Crystal	Space group	Case	Theory	Remark	Result
dissociation of adsorbed MoO(NH<sub>3</sub>)Cl<sub>2</sub> into adsorbed MoO(NH<sub>2</sub>)Cl<sub>2</sub> and H on Mo/N-terminated β-Mo<sub>2</sub>N(001)	-	-	rev-vdW-DF2	this method missed its lab check	activation barrier from the adsorbed reactant 0.69 eV
bare Rh(111) slab	-	C atom (bonded to 3 H and O) of intact adsorbed SiMe3(OMe), adsorbate coverage of 1.01 per nm²	RPBE ΔSCF on r2SCAN+rVV10 geometries	not checked against measurements	core-level C 1s binding-energy shift (relative to C bonded to 3 H and O in gaseous SiMe3(OMe), after adding the adsorbate-free surface's work function) -1.16 eV
titanium nitride	Fm-3m, No. 225	freestanding 0.21 nm (100) film, 1-atomic-layer slab, [011] transport direction, 300 K	r²SCAN	not checked against measurements; magnetic here, unlike the bulk, perhaps spuriously; another spin state competes	ballistic conductance per width (Fermi level shifted by -0.2 eV) 1.79 G₀/nm; ballistic conductance per width (Fermi level shifted by -0.1 eV) 1.56 G₀/nm; ballistic conductance per width (Fermi level shifted by +0.1 eV) 0.880 G₀/nm; ballistic conductance per width (Fermi level shifted by +0.2 eV) 0.923 G₀/nm
V_O-2H complex in a-InGaZnO with In:Ga:Zn = 2:1:2	-	mean across sites	DD-PBE0	a learned potential made the glass; not checked against measurements	reaction energy per H of filling the vacancy from H2 gas (negative if favourable) (charge 0 when empty and 0 when filled, Fermi level at the conduction band minimum) 0.15 eV; reaction energy per H of filling the vacancy from H2 gas (negative if favourable) (charge +2 when empty and 0 when filled, Fermi level at the conduction band minimum) -0.16 eV